{"formula": "Al4P3As", "sg": "R3m", "case": "(11-20) surface, 3.9 Å film", "xc": "DFT-HSE06", "ionization energy [eV]": 6.4}
{"formula": "manganese", "sg": "Fm-3m", "case": "substitutional Co, 1 of 27 replaced", "xc": "DFT-PBEsol", "remark": "doubtful", "mean density of states in a window of roughly ±0.4 eV centred on EF [states/eV per atom]": 1.445}
{"formula": "RhTi2Zn5", "sg": "I4/mmm", "xc": "DFT-PBE", "ΔHf [eV/atom]": -0.3}
{"formula": "CdO3Zn2", "sg": "Imm2", "xc": "PBE0@PBE", "theoretical minimum vertical band gap [eV]": 2.362}